Relaxed structures from a DFT study of interstitial O at the As core of the Lomer edge dislocation in GaAs (F-43m)

They can include metastable forms and reference structures, such as a clean host or a free molecule. Learned potentials proposed many of the starting structures, and made any amorphous part.

The defect in the dipole's cell (As280Ga280O, charge +2), relaxed in r2SCAN:
561
Lattice="19.9079 -20.1493 -2.0116 19.9108 20.1493 1.9971 0 0 16.0337" pbc="T T T"
Ga 19.984 -17.988 0.003
As 22.071 -16.556 -0.009
As 18.169 -16.418 0.026
Ga 24.443 -12.286 -0.011
Ga 20.461 -12.233 -0.006
Ga 16.552 -12.142 -0.008
Ga 12.635 -11.981 -0.01
As 26.517 -10.889 -0.01
As 18.537 -10.753 -0.009
As 22.471 -10.804 -0.01
As 10.618 -10.673 -0.005
As 14.641 -10.676 -0.01
Ga 8.617 -6.675 0
Ga 12.601 -6.675 -0.009
Ga 16.509 -6.565 -0.01
Ga 20.379 -6.48 -0.01
Ga 24.384 -6.47 -0.01
Ga 28.459 -6.393 -0.01
Ga 32.562 -6.394 -0.011
As 10.612 -5.368 -0.004
As 6.711 -5.228 0
As 14.511 -5.227 -0.007
As 18.365 -5.038 -0.008
As 22.323 -5.028 -0.009
As 26.356 -4.977 -0.01
As 34.674 -4.993 -0.012
As 30.504 -4.875 -0.011
Ga 9.393 -1.251 -0.005
Ga 11.825 -1.254 -0.001
Ga 5.56 -0.829 -0.002
Ga 15.673 -0.828 -0.005
Ga 32.927 -0.804 -0.012
Ga 37.452 -0.775 -0.014
Ga 1.575 -0.737 -0.001
Ga 19.687 -0.745 -0.007
Ga 23.713 -0.699 -0.008
Ga 27.794 -0.615 -0.01
Ga 32.247 2.612 1.944
As 19.552 -19.397 1.994
Ga 22.274 -15.136 1.999
Ga 18.338 -15.04 2.033
As 24.359 -13.739 1.994
As 20.364 -13.638 2.009
As 16.468 -13.524 1.992
Ga 18.542 -9.362 1.995
Ga 22.468 -9.363 1.996
Ga 26.503 -9.401 1.995
Ga 10.614 -9.331 1.998
Ga 14.635 -9.331 1.993
As 8.604 -8.017 2.003
As 12.627 -8.016 1.996
As 16.586 -7.932 1.995
As 20.479 -7.901 1.995
As 24.472 -7.927 1.995
As 28.508 -7.886 1.996
Ga 10.601 -4.038 2
Ga 6.825 -3.869 2.006
Ga 14.387 -3.868 1.996
Ga 18.165 -3.629 1.996
Ga 22.134 -3.6 1.996
Ga 26.22 -3.521 1.994
Ga 34.798 -3.544 1.992
Ga 30.486 -3.409 2.015
As 8.778 -2.523 1.997
As 12.436 -2.526 2.007
As 5.105 -2.218 2.001
As 16.114 -2.217 2
As 20.05 -2.148 1.997
As 24.056 -2.117 1.995
As 32.745 -2.107 2.042
As 36.967 -2.127 1.997
As 28.214 -2.024 1.993
Ga 8.192 1.901 2
Ga 13.034 1.898 2.004
Ga 4.073 2.098 2.004
Ga 17.168 2.09 2.001
Ga 21.184 2.144 2
Ga 25.123 2.208 1.997
Ga 28.769 2.713 2.011
As 10.616 3.097 2.002
As 6.254 3.462 2
As 14.983 3.451 2.005
As 19.09 3.576 2.003
As 23.062 3.638 2.001
As 34.269 3.896 1.971
As 26.748 3.954 2.004
As 30.547 4.262 1.987
Ga 8.604 7.712 2.001
Ga 12.629 7.711 2.002
Ga 16.699 7.855 2.003
Ga 20.69 7.892 2.002
Ga 24.585 8.011 1.999
Ga 28.509 8.17 1.994
As 10.616 9.235 2.001
As 14.624 9.256 2.002
As 18.678 9.327 2.003
As 22.598 9.394 2.001
As 26.502 9.472 1.998
Ga 24.623 13.582 2
Ga 16.752 13.671 2.001
Ga 20.755 13.668 2
As 18.807 15.118 1.998
As 22.768 15.109 1.998
Ga 36.063 2.331 2.071
Ga 19.948 -17.999 4
As 22.045 -16.565 3.997
As 18.076 -16.501 3.998
Ga 24.441 -12.286 3.999
Ga 20.462 -12.23 4.011
Ga 16.545 -12.144 3.995
Ga 12.636 -11.981 3.999
As 26.516 -10.889 3.999
As 18.533 -10.756 3.998
As 22.471 -10.801 4.003
As 10.618 -10.674 4.003
As 14.639 -10.674 3.999
Ga 8.618 -6.676 4.008
Ga 12.601 -6.675 3.999
Ga 16.509 -6.565 3.999
Ga 20.378 -6.48 4
Ga 24.385 -6.468 3.998
Ga 28.458 -6.398 4.006
Ga 32.571 -6.391 4.001
As 10.612 -5.368 4.005
As 6.712 -5.229 4.009
As 14.51 -5.227 4.002
As 18.364 -5.038 4
As 22.323 -5.029 4
As 26.358 -4.976 3.998
As 34.683 -4.986 4.003
As 30.503 -4.885 4.014
Ga 11.822 -1.251 4.007
Ga 9.388 -1.249 4.004
Ga 5.543 -0.828 4.006
Ga 15.675 -0.828 4.003
Ga 1.533 -0.743 4.005
Ga 19.694 -0.746 4.002
Ga 23.731 -0.7 3.999
Ga 37.315 -0.69 3.991
Ga 27.818 -0.623 3.997
Ga 33.205 -0.625 3.987
As 7.741 0.518 4.002
As 13.48 0.513 4.01
As 3.672 0.693 4.004
As 17.556 0.688 4.006
As 21.588 0.744 4.003
As 25.622 0.82 4
As 35.433 0.835 3.974
As 29.275 1.346 3.994
As 31.762 1.347 3.995
Ga 10.616 4.627 4.007
Ga 6.413 4.906 4.005
Ga 14.82 4.898 4.008
Ga 18.873 4.999 4.007
Ga 22.844 5.052 4.005
Ga 26.668 5.318 4.007
Ga 34.364 5.283 3.974
Ga 30.532 5.568 3.987
As 8.586 6.207 4.006
As 12.648 6.204 4.007
As 16.786 6.399 4.009
As 20.806 6.47 4.007
As 24.655 6.64 4.007
As 28.521 6.834 3.996
As 32.54 6.835 3.991
Ga 10.612 10.738 4.007
Ga 14.633 10.746 4.006
Ga 18.674 10.773 4.007
Ga 22.594 10.786 4.005
Ga 26.502 10.817 4.002
As 16.668 12.212 4.006
As 20.655 12.245 4.004
As 24.551 12.214 4.003
As 12.623 12.263 4.007
Ga 18.992 16.545 4.006
Ga 22.962 16.521 4.002
As 21.078 18.005 3.997
As 19.547 -19.401 6.004
Ga 18.296 -15.092 6.003
Ga 22.262 -15.142 6.001
As 20.335 -13.667 6.001
As 24.351 -13.743 6
As 16.477 -13.515 6.003
Ga 18.537 -9.364 6.003
Ga 22.472 -9.356 6.002
Ga 26.503 -9.402 6.005
Ga 10.615 -9.333 6.008
Ga 14.634 -9.33 6.003
As 8.605 -8.018 6.012
As 12.626 -8.016 6.005
As 16.585 -7.931 6.004
As 20.477 -7.903 6.003
As 24.476 -7.923 6.003
As 28.509 -7.888 6.008
Ga 10.602 -4.038 6.009
Ga 6.826 -3.868 6.014
Ga 14.387 -3.867 6.004
Ga 18.167 -3.628 6.004
Ga 22.138 -3.598 6.004
Ga 26.226 -3.522 6.002
Ga 34.825 -3.523 6.001
Ga 30.521 -3.369 6.002
As 8.778 -2.523 6.006
As 12.435 -2.525 6.014
As 5.105 -2.218 6.01
As 16.115 -2.217 6.008
As 20.053 -2.148 6.006
As 24.063 -2.117 6.004
As 36.984 -2.114 5.995
As 28.225 -2.023 6.002
As 32.826 -2.025 6
Ga 8.183 1.9 6.007
Ga 13.034 1.897 6.012
Ga 4.053 2.095 6.01
Ga 17.171 2.089 6.009
Ga 21.19 2.142 6.007
Ga 25.13 2.205 6.006
Ga 35.922 2.206 5.991
Ga 28.793 2.682 6.001
Ga 32.261 2.681 6.001
As 10.613 3.096 6.01
As 6.242 3.459 6.007
As 14.985 3.45 6.013
As 19.094 3.575 6.011
As 23.068 3.636 6.008
As 26.769 3.936 6.004
As 34.282 3.934 5.996
As 30.527 4.279 5.999
Ga 8.603 7.712 6.011
Ga 12.629 7.71 6.011
Ga 16.699 7.855 6.012
Ga 20.69 7.893 6.011
Ga 24.584 8.013 6.01
Ga 28.511 8.168 6
As 10.616 9.234 6.011
As 14.624 9.256 6.011
As 18.678 9.327 6.012
As 22.598 9.396 6.011
As 26.503 9.471 6.006
Ga 24.624 13.582 6.008
Ga 16.754 13.672 6.01
Ga 20.757 13.667 6.009
As 18.812 15.117 6.01
As 22.769 15.109 6.006
Ga 19.948 -17.999 8.007
As 22.045 -16.565 8.004
As 18.076 -16.501 8.007
Ga 24.44 -12.288 8.002
Ga 20.461 -12.231 7.992
Ga 16.545 -12.144 8.012
Ga 12.636 -11.981 8.012
As 26.514 -10.893 8.005
As 18.533 -10.756 8.007
As 22.47 -10.802 7.999
As 10.618 -10.674 8.013
As 14.639 -10.674 8.007
Ga 8.618 -6.676 8.016
Ga 12.601 -6.675 8.008
Ga 16.51 -6.564 8.007
Ga 20.38 -6.479 8.006
Ga 24.388 -6.467 8.007
Ga 28.469 -6.385 8.006
Ga 32.578 -6.384 8.006
As 10.613 -5.368 8.013
As 6.712 -5.229 8.016
As 14.51 -5.226 8.01
As 18.366 -5.038 8.009
As 22.325 -5.028 8.008
As 26.362 -4.974 8.007
As 34.688 -4.978 8.005
As 30.524 -4.86 8.006
Ga 11.822 -1.251 8.016
Ga 9.387 -1.248 8.012
Ga 5.54 -0.828 8.015
Ga 15.676 -0.828 8.012
Ga 1.53 -0.742 8.016
Ga 19.696 -0.746 8.01
Ga 23.734 -0.7 8.009
Ga 37.315 -0.698 8.003
Ga 27.824 -0.622 8.007
Ga 33.23 -0.622 8.004
As 7.739 0.517 8.01
As 13.481 0.513 8.018
As 3.668 0.692 8.013
As 17.557 0.688 8.014
As 21.59 0.744 8.011
As 25.626 0.819 8.01
As 35.428 0.824 8.002
As 29.281 1.346 8.006
As 31.768 1.345 8.005
Ga 10.614 4.626 8.014
Ga 6.406 4.903 8.012
Ga 14.82 4.897 8.016
Ga 18.875 4.998 8.015
Ga 22.846 5.05 8.012
Ga 26.678 5.306 8.008
Ga 34.376 5.306 8.003
Ga 30.527 5.576 8.005
As 8.583 6.204 8.013
As 12.647 6.202 8.014
As 16.787 6.397 8.016
As 20.808 6.469 8.015
As 24.663 6.633 8.011
As 28.518 6.839 8.007
As 32.537 6.838 8.003
Ga 10.615 10.738 8.015
Ga 14.635 10.747 8.015
Ga 18.674 10.773 8.015
Ga 22.593 10.788 8.014
Ga 26.504 10.816 8.011
As 16.669 12.213 8.015
As 20.656 12.246 8.014
As 24.552 12.213 8.012
As 12.626 12.264 8.017
Ga 22.964 16.52 8.011
Ga 19 16.553 8.011
As 21.082 18.003 8.008
As 19.552 -19.397 10.014
Ga 22.274 -15.137 10.004
Ga 18.337 -15.041 9.973
As 24.359 -13.74 10.006
As 20.364 -13.639 9.994
As 16.468 -13.524 10.015
Ga 18.542 -9.362 10.009
Ga 22.468 -9.364 10.007
Ga 26.502 -9.403 10.006
Ga 10.615 -9.332 10.017
Ga 14.635 -9.331 10.012
As 8.604 -8.018 10.021
As 12.627 -8.016 10.013
As 16.586 -7.933 10.011
As 20.479 -7.901 10.01
As 24.473 -7.928 10.009
As 28.508 -7.889 10.005
Ga 10.602 -4.038 10.017
Ga 6.826 -3.868 10.022
Ga 14.387 -3.867 10.013
Ga 18.167 -3.629 10.013
Ga 22.138 -3.599 10.012
Ga 26.226 -3.522 10.012
Ga 34.825 -3.523 10.009
Ga 30.521 -3.369 10.01
As 8.778 -2.523 10.014
As 12.435 -2.525 10.023
As 5.104 -2.218 10.019
As 16.115 -2.217 10.017
As 20.053 -2.148 10.015
As 24.063 -2.117 10.013
As 36.984 -2.114 10.011
As 28.225 -2.023 10.012
As 32.826 -2.025 10.01
Ga 8.183 1.9 10.016
Ga 13.034 1.897 10.021
Ga 4.053 2.095 10.018
Ga 17.171 2.089 10.018
Ga 21.19 2.142 10.015
Ga 25.13 2.205 10.014
Ga 35.922 2.206 10.012
Ga 28.793 2.682 10.011
Ga 32.261 2.681 10.009
As 10.613 3.095 10.018
As 6.242 3.458 10.015
As 14.985 3.45 10.022
As 19.094 3.575 10.02
As 23.068 3.636 10.017
As 26.769 3.936 10.012
As 34.282 3.934 10.01
As 30.527 4.279 10.011
Ga 8.603 7.711 10.017
Ga 12.63 7.709 10.018
Ga 16.7 7.854 10.02
Ga 20.69 7.892 10.018
Ga 24.585 8.012 10.012
Ga 28.511 8.168 10.014
As 10.616 9.233 10.018
As 14.625 9.255 10.018
As 18.679 9.326 10.019
As 22.598 9.394 10.016
As 26.503 9.471 10.016
Ga 24.624 13.582 10.016
Ga 16.755 13.676 10.017
Ga 20.756 13.67 10.017
As 18.811 15.123 10.015
As 22.77 15.109 10.015
Ga 19.983 -17.988 12.004
As 22.071 -16.556 12.011
As 18.168 -16.419 11.979
Ga 24.443 -12.286 12.011
Ga 20.461 -12.233 12.009
Ga 16.552 -12.142 12.014
Ga 12.635 -11.981 12.022
As 26.517 -10.89 12.013
As 18.537 -10.753 12.014
As 22.471 -10.804 12.012
As 10.618 -10.673 12.021
As 14.641 -10.676 12.016
Ga 8.617 -6.676 12.025
Ga 12.601 -6.676 12.017
Ga 16.51 -6.565 12.015
Ga 20.379 -6.48 12.015
Ga 24.385 -6.47 12.014
Ga 28.457 -6.398 12.006
Ga 32.571 -6.392 12.011
As 10.613 -5.369 12.022
As 6.712 -5.229 12.024
As 14.511 -5.227 12.018
As 18.365 -5.038 12.017
As 22.323 -5.029 12.016
As 26.357 -4.977 12.015
As 34.683 -4.987 12.008
As 30.503 -4.886 11.998
Ga 11.822 -1.251 12.024
Ga 9.388 -1.249 12.02
Ga 5.542 -0.828 12.024
Ga 15.675 -0.828 12.02
Ga 1.532 -0.743 12.026
Ga 19.694 -0.746 12.019
Ga 23.731 -0.7 12.018
Ga 37.315 -0.69 12.014
Ga 27.818 -0.623 12.017
Ga 33.205 -0.625 12.021
As 7.741 0.518 12.019
As 13.48 0.513 12.027
As 3.672 0.693 12.023
As 17.556 0.688 12.023
As 21.588 0.744 12.02
As 25.622 0.82 12.019
As 35.433 0.835 12.03
As 29.275 1.347 12.017
As 31.762 1.347 12.015
Ga 10.617 4.626 12.021
Ga 6.412 4.905 12.018
Ga 14.82 4.897 12.024
Ga 18.874 4.999 12.023
Ga 22.844 5.052 12.02
Ga 26.668 5.318 12.008
Ga 34.364 5.283 12.031
Ga 30.532 5.568 12.023
As 8.586 6.205 12.021
As 12.648 6.203 12.023
As 16.786 6.398 12.025
As 20.806 6.47 12.023
As 24.655 6.64 12.015
As 28.521 6.834 12.018
As 32.54 6.835 12.015
Ga 10.615 10.738 12.02
Ga 14.635 10.746 12.021
Ga 18.675 10.773 12.022
Ga 22.594 10.785 12.021
Ga 26.502 10.817 12.019
As 16.669 12.212 12.02
As 20.657 12.244 12.02
As 24.551 12.214 12.02
As 12.626 12.263 12.019
Ga 22.964 16.52 12.019
Ga 19 16.553 12.02
As 21.082 18.003 12.018
Ga 36.062 2.329 13.933
As 19.609 -19.38 14.02
Ga 22.278 -15.136 14.018
Ga 18.33 -15.048 14.019
As 24.362 -13.738 14.017
As 20.362 -13.645 14.018
As 16.477 -13.516 14.02
Ga 18.542 -9.362 14.019
Ga 22.469 -9.364 14.018
Ga 26.503 -9.401 14.018
Ga 10.614 -9.331 14.024
Ga 14.636 -9.332 14.019
As 8.604 -8.017 14.029
As 12.627 -8.017 14.021
As 16.586 -7.932 14.02
As 20.479 -7.901 14.019
As 24.472 -7.928 14.019
As 28.508 -7.886 14.017
Ga 10.601 -4.038 14.025
Ga 6.825 -3.869 14.03
Ga 14.387 -3.868 14.02
Ga 18.165 -3.629 14.021
Ga 22.134 -3.599 14.02
Ga 26.219 -3.522 14.02
Ga 34.798 -3.544 14.018
Ga 30.486 -3.41 13.997
As 8.778 -2.523 14.022
As 12.436 -2.526 14.031
As 5.104 -2.218 14.028
As 16.114 -2.217 14.025
As 20.05 -2.148 14.023
As 24.056 -2.117 14.022
As 32.745 -2.107 13.967
As 36.967 -2.128 14.009
As 28.214 -2.025 14.021
Ga 8.192 1.901 14.023
Ga 13.034 1.897 14.029
Ga 4.073 2.098 14.023
Ga 17.169 2.09 14.026
Ga 21.185 2.143 14.023
Ga 25.123 2.208 14.022
Ga 28.769 2.713 14
As 10.617 3.097 14.026
As 6.254 3.461 14.023
As 14.983 3.451 14.03
As 19.09 3.576 14.028
As 23.062 3.638 14.025
As 34.269 3.896 14.035
As 26.748 3.954 14.011
As 30.547 4.262 14.024
Ga 8.604 7.712 14.025
Ga 12.63 7.71 14.026
Ga 16.699 7.855 14.028
Ga 20.69 7.892 14.027
Ga 24.585 8.011 14.023
Ga 28.509 8.17 14.02
As 10.616 9.234 14.025
As 14.624 9.256 14.026
As 18.678 9.327 14.027
As 22.598 9.394 14.025
As 26.502 9.472 14.023
Ga 24.623 13.582 14.025
Ga 16.754 13.671 14.024
Ga 20.758 13.666 14.024
As 18.812 15.116 14.02
As 22.769 15.109 14.023
Ga 32.247 2.613 14.065
As 7.752 0.519 16.027
As 13.479 0.513 16.035
O 34.265 0.462 16.027
As 3.699 0.698 16.03
As 17.551 0.688 16.031
As 21.576 0.746 16.028
As 25.598 0.818 16.027
As 35.923 1.056 16.02
As 31.605 1.26 16.021
As 29.171 1.393 16.022
Ga 10.617 4.627 16.031
Ga 6.415 4.906 16.029
Ga 14.82 4.898 16.033
Ga 18.873 5 16.032
Ga 22.843 5.052 16.029
Ga 26.672 5.313 16.025
Ga 34.379 5.294 16.02
Ga 30.527 5.569 16.022
As 8.588 6.207 16.03
As 12.648 6.204 16.031
As 16.786 6.399 16.033
As 20.805 6.47 16.032
As 24.658 6.637 16.028
As 28.519 6.836 16.024
As 32.54 6.831 16.02
Ga 10.612 10.738 16.029
Ga 14.633 10.746 16.031
Ga 18.674 10.773 16.031
Ga 22.593 10.786 16.03
Ga 26.502 10.817 16.028
As 16.668 12.212 16.029
As 20.655 12.245 16.029
As 24.551 12.214 16.029
As 12.623 12.263 16.029
Ga 18.993 16.544 16.024
Ga 22.961 16.521 16.027
As 21.078 18.005 16.029
